| compound | symmetry | case | method | remark | result |
|---|---|---|---|---|---|
| Si(111), with one H on each top Si atom, after replacing 7.8 H per nm² by Br | - | 1.15 nm² cell | r2SCAN+rVV10 | from a provisional projection | mean ICOHP of the intact back bonds to Si before the modification (surface Si bonded to 1 Br of the added atoms) -5.55 eV; mean ICOHP of the intact back bonds to Si after the modification (surface Si bonded to 1 Br of the added atoms) -5.51 eV |
| bare amorphous HfO2 surface | - | HfCl4 adsorbed on a full inhibitor layer of (dimethylamino)trimethylsilane (bound by SiMe3(NMe2) → SiC3H9* + C2H6N*; 0.8 per nm²), at a gas pressure of 10 Pa, in a 1.19 nm² simulation cell | transition-state theory on r2SCAN+rVV10 | not checked against measurements; one patch of a glass that a learned potential made; with estimated vibrations | log10 of the equilibrium fractional coverage by the intact molecule, ignoring reactions (250 °C) 0.0 |
| otherwise H-covered Si(001)-2×1, with its top two layers of Ge | - | reaction B2H6(g) → BH3* + BH3(g) (dissociative adsorption) at the two atoms of one dimer (bare Ge and bare Ge), A = 2.36 nm² per surface cell | r2SCAN+rVV10 | the saddle covers only part of the step | B-Ge distance at the transition state (a bond that the reaction forms) 2.40 Å; B-B distance at the transition state (a bond that the reaction breaks) 1.90 Å; B-H distance at the transition state (a bond that the reaction breaks, shorter of two) 1.34 Å; B-H distance at the transition state (a bond that the reaction breaks, longer of two) 1.81 Å; lower bound on the transition state's imaginary frequency 332 cm-1 |
| H at an interstitial site in a-InGaZnO4 | - | q = +1, H attached to an O that binds Zn at 1.98 Å, In at 2.20 Å and In at 2.46 Å, with the second-nearest O 2.1 Å from H | r2SCAN | a learned potential made the glass; this method's wavenumbers just missed their lab check | harmonic O-H stretch wavenumber 3468 cm-1; O-H bond length 0.980 Å; Bader charge of H 0.60 e |
| SiO2(101) (α-cristobalite, 4.9 single silanols/nm²) | - | band of the Si-O stretch of O bonded to Hf and Si (mixed with the symmetric Hf-O stretch of O bonded to Hf and Si; the higher in wavenumber of 2 such; one mode per cell) at the reacting site after the step Hf-O-H* + SiCl4 → Hf-O-SiCl3* + HCl (earlier: HfCl4 binds at O-H and loses Cl as HCl, then H2O replaces the grafted group's Cl with OH, releasing HCl (three times)), in-plane cell area of 1.6 nm² | rev-vdW-DF2 | the product may have lower forms | mean length of the stretching bonds 1.621 Å |
| the reaction CCCCC* → CCCC* + C* on Al-terminated Al3Ti(110) | - | - | optB88-vdW//rev-vdW-DF2 | not checked against measurements | reaction energy (each species adsorbed separately) 0.61 eV |
| gaseous P(tBu)⁻ | - | doublet, anion of: (tert-butyl)phosphorus | ωB97X-D3(BJ) | - | zero-point energy 3.274 eV |
| gaseous BMe2(OAc) | - | name: (acetato)dimethylborane | binary-encounter-Bethe (BEB) theory on Hartree-Fock orbitals with an ωB97M-V threshold | not checked against measurements | total electron-impact ionization cross section at 100 eV 13.9 Å²; total electron-impact ionization cross section at 200 eV 11.4 Å²; total electron-impact ionization cross section at 500 eV 6.87 Å²; total electron-impact ionization cross section at 1000 eV 4.21 Å² |
| organosilicate glass (SiCOH) with CH3/Si = 2/3 (Si27C18O45H54 model) | - | reaction Si-O + HCl → Si-Cl + H-O of one molecule with one Si-O bond, for one 1.65 Å Si–O bond selected for low transition-state energy, attacked Si coordinated by 3 O and 1 C, leaving O by 2 Si, Si–O–Si angle 127° | transition-state theory on r2SCAN+rVV10 | not checked against measurements; the glass is a bond-switching model; may be several orders of magnitude too high; rough, as the saddle's unstable mode wasn't resolved; no tunnelling or back reaction | log10 of the rate constant in s⁻¹ (once the molecule is beside the bond, 25 °C) -5.4; log10 of the rate per bond in s⁻¹ (in equilibrium with the gas at 1 bar, 25 °C) -9.2 |
| the reaction Ti(N(CH3)2)Cl2* → TiCl2* + N(CH3)2* on N/Ti-terminated TiN(100) | - | - | RPBE//rev-vdW-DF2 | - | activation barrier from the adsorbed reactant 1.58 eV |
| interstitial H atom in a symmetric Mo(110)/amorphous Al2O3/Mo(110) structure | - | interface 1, 5.9 Å from the electrode's outermost plane, within the amorphous Al2O3, 8.9×10¹³ per cm² | HSE06 | one site in one model | charge state at the electrode's Fermi level 1 e; number of Bader electrons that the electrode gains from the defect 0.30; length of the H atom's shortest bond, to O 0.960 Å; Bader charge of the H atom 0.60 e |
| a single Cu adatom on one layer of pseudomorphic Ni on Ru(0001) | - | - | r2SCAN+rVV10 | not checked against measurements; the added element's arrangement is assumed | hopping diffusion barrier in the easiest direction 0.082 eV; barrier for exchange with a surface atom 0.555 eV |
| amorphous 2:1:3 indium-gallium-zinc oxide | - | O atom (bonded to 2 In and 2 Zn; 2.76 Å from the defect) at interstitial H (charge +1; as a hydroxyl; nearest metals Zn at 2.3 Å, Zn at 2.4 Å, Ga at 2.5 Å, In at 2.9 Å and In at 2.9 Å) | r2SCAN | not checked against measurements; a learned potential made the glass; without the cell's charged background, about 0.2 eV higher per unit of positive charge; with the core hole its sign may differ | initial-state O 1s binding-energy shift (relative to its element's mean in the defect-free film) -0.10 eV; initial-state O 1s binding-energy shift (relative to the same atom without the defect) 0.11 eV |
| pseudomorphic molybdenum on rhenium (0001) | - | - | rev-vdW-DF2 | the same calculation in r2SCAN+rVV10 missed its lab check on wetting | energy per atom to add monolayer 1 from the unstrained bulk metal (negative if it wets) 0.26 eV; energy per atom to add monolayer 2 from the unstrained bulk metal 0.32 eV; energy per atom to add monolayer 3 from the unstrained bulk metal 0.36 eV; change in surface energy from the first monolayer, against the bulk metal 0.64 J/m²; binding energy per atom of the first monolayer against free atoms (positive if bound) 6.50 eV; energy per atom to bury the first monolayer under the substrate's top layer 0.26 eV |
| Al7BN8 | Cm | interstitial Cl, an ordered alloy | r2SCAN | the guest may have taken a host atom's site; this charge state isn't settled | Bader charge of the Cl atom (defect charge +3) -0.90 e |
| wurtzite AlN | P63mc | vacancy on the N sublattice, charge +3, atom: Al with 3 N at 1.80 to 1.81 Å, 2.3 Å from the defect | PBEsol ΔSCF on r2SCAN geometries | such values missed their lab check, which had only other elements | core-level Al 2p binding-energy shift (relative to the perfect crystal) 2.07 eV |
| aq. H2O2 oxidation of Ge(SiH3)(OH)2-SiH3 (Ge-Si bond, SiGe cluster model) | - | 3 additional explicit waters, etchant concentration 1 mol L⁻¹, via a stepwise oxidation mechanism, not the lowest route located | ωB97M-V/C-PCM//B3LYP-D4 | this method missed its lab check; ωB97M-V's barriers for Ge and SiGe are far above those from measured etch rates | Gibbs energy barrier at 25 °C (largest rise from the reactants or any minimum reached first) 90.3 kJ/mol |
| an isolated pair of neutral Tc and La atoms | - | lowest electronic state found, relative to the separate atoms | scalar-relativistic MP2 | not checked against measurements; far from CCSD(T), as second order isn't enough | interaction energy (1.5 Å apart) 16.34 eV; interaction energy (1.6 Å apart) 6.454 eV; interaction energy (1.8 Å apart) -3.464 eV; interaction energy (2 Å apart) -4.922 eV |
| gas-phase ion-pair formation e⁻ + SnMeI → SnMe⁺ + I⁻ + e⁻ | - | - | ωB97M-V//ωB97X-D3(BJ) | not checked against measurements | thermochemical threshold energy at 0 K 6.50 eV |
| the gas-phase dissociation BF(OH) → BF + OH | - | - | PBE0-D3(BJ)//ωB97X-D3(BJ) | not checked against measurements | bond dissociation energy at 0 K 4.24 eV |
| dissociation of adsorbed IrO2 into adsorbed IrO and O on Ir(111) | - | - | optB88-vdW//rev-vdW-DF2 | the same calculation in rev-vdW-DF2 missed its lab check | activation barrier from the adsorbed reactant 0.65 eV |
| gaseous vinyltrimethylsilane (SiMe3(vinyl)) | - | C atom (bonded to H, C and Si), molecule in isolation | HSE06 ΔSCF on r2SCAN+rVV10 geometries | - | core-level C 1s binding energy (from the vacuum level, calibrated to one measured line) 289.81 eV; core-level C 1s binding-energy shift (relative to C bonded to 4 H in gaseous CH4) -1.03 eV |
| amorphous WO3 with 4.1 OH/nm² (model of the native oxide on W) | - | MoO2Cl2 adsorbed on a full inhibitor layer of butanethiol (bound by BuSH + OH* → C4H9S* + H2O; 4.1 per nm²), less one molecule per cell,, A = 1.46 nm² per cell | transition-state theory on ωB97M-V//r2SCAN+rVV10 | not checked against measurements; one patch of a glass that a learned potential made; with estimated vibrations | Arrhenius activation energy of molecular desorption (400 °C) 0.84 eV; log10 of the rate constant of molecular desorption in s⁻¹ (250 °C) 9.9; log10 of the rate constant of molecular desorption in s⁻¹ (400 °C) 11.7; log10 of the rate constant of molecular desorption in s⁻¹ (550 °C) 12.8 |
| perovskite SrTiO3:Mg (1 Mg_Sr per 4 f.u.) | - | stress-free, space group Pm | PBEsol | not checked against measurements | computed band gap 2.32 eV |
| NiAl(001)/BaTiO3(001)/NiAl(001) capacitor (P4mm film, Ni-terminated electrodes) under short-circuit boundary conditions | - | 17 cation-containing layers, TiO2 facing the electrodes, NiAl of CsCl type strained into registry with the film, atomically abrupt, monodomain | LDA on r2SCAN+rVV10 geometries | the same calculation in HSE06 missed its lab check; carriers spilled into the film in r2SCAN+rVV10, so barriers and fields reflect a pinned band edge, not the interface | electron barrier (interface that the polarization points away from) 0.03 eV; electron barrier (interface that the polarization points toward) -0.27 eV; hole barrier (interface that the polarization points away from) 1.73 eV; hole barrier (interface that the polarization points toward) 2.03 eV |
| dissociative electron capture by gaseous SiF3(NiPr2) to give SiF2(NiPr2) + F⁻ | - | - | PBE0-D3(BJ)//ωB97X-D3(BJ) | not checked against measurements | thermochemical threshold energy at 0 K 3.51 eV |
| the gas-phase dissociative electron attachment e⁻ + GaCl2(NSi2H6) → GaCl2⁻ + NSi2H6 | - | - | ωB97M-V//ωB97X-D3(BJ) | not checked against measurements | thermochemical threshold energy at 0 K 0.78 eV |
| amorphous In-Ga-Zn oxide (In:Ga:Zn = 1:3:2) | - | Ga atom (bonded to 4 O; 3.65 Å from the defect) at interstitial H (charge +1; as a hydroxyl; nearest metals Ga at 2.4 Å, In at 2.7 Å, In at 2.7 Å, Ga at 3.0 Å and Zn at 3.3 Å) | r2SCAN | not checked against measurements; a learned potential made the glass; without the cell's charged background, about 0.2 eV higher per unit of positive charge; with the core hole its sign may differ | initial-state Ga 1s binding-energy shift (relative to its element's mean in the defect-free film) -0.01 eV; initial-state Ga 1s binding-energy shift (relative to the same atom without the defect) 0.35 eV |
| CH2-bridged OSG (SiCOH) with CH2 at 25% of the bridging sites (modeled as Si32C16O48H32) | - | one N2 molecule, lowest-energy site in one cell, centered 3.25 Å from the nearest atom of the pristine glass, shortest contact N–H 2.98 Å | PBE0-D3(BJ) on r2SCAN+rVV10 geometries | not checked against measurements; the glass is a bond-switching model | solution energy (from the free gas, negative if bound) -0.27 eV |
| Cu | Fm-3m | [100] tensile test at a constant confining pressure of 4 GPa, other stresses relaxed, stress and strain measured from the hydrostatically compressed state | PBEsol | past the first instability in r2SCAN | true tensile stress (at 25% tensile strain) 28.6 GPa; true tensile stress (at 27.5% tensile strain) 30.2 GPa; true tensile stress (at 30% tensile strain) 31.5 GPa; true tensile stress (at 32.5% tensile strain) 32.5 GPa; true tensile stress (at 35% tensile strain) 33.1 GPa; true tensile stress (at 37.5% tensile strain) 33.4 GPa |
| polar dissociation of an isolated SnHF2 molecule to SnHF⁺ and F⁻ by electron impact | - | - | PBE0-D3(BJ)//ωB97X-D3(BJ) | not checked against measurements | thermochemical threshold energy at 0 K 9.53 eV |
| MoOF3 adsorbed on Mo(110) with an O precoverage of 10.7 nm⁻² | - | in-plane cell area 1.12 nm² | optB88-vdW//rev-vdW-DF2 | the same calculation in rev-vdW-DF2 missed its lab check on clean surfaces; the layer rearranges into a higher form than its reference, and a lower one may exist; the layer has a lower arrangement that the search missed | adsorption energy (negative if bound) -2.60 eV; change in adsorption energy from the clean surface (positive if weaker) 1.67 eV |